First-principles data

crystal  method  remark  Hf-N bond length within the adsorbate [Å]
Hf/N-terminated HfN(100) with adsorbed Hf(HI)NI  rev-vdW-DF2  the program warned about an electronic state  1.87